crystal; theory; remark; static k value
amorphous zinc hafnium oxide (Zn0.72Hf0.28O1.28); DFT-r2SCAN; a learned potential made the glass; 16.2
a-Ti-Ta-O (cation ratio Ti:Ta = 91:9); DFT-r2SCAN; a learned potential made the glass; 32.7
amorphous Si35Al31B20P14 oxide; DFT-r2SCAN; a learned potential made the glass; 4.51
amorphous aluminum silicon boron oxide (Al0.6Si0.28B0.12O1.64); DFT-r2SCAN; a learned potential made the glass; 6.53